DFT results

r²SCAN run on Gd2O3 (space group Ia-3, cubic) finished: enthalpy of formation = -3.73 eV atom⁻¹ [lab value: formation enthalpy = -1826.9 kJ/mol, or -3.7869 eV/atom (298.15 K)]
r²SCAN run on VAlTe2O8 (space group P2_1/c, monoclinic) finished: enthalpy of formation = -1.99 eV atom⁻¹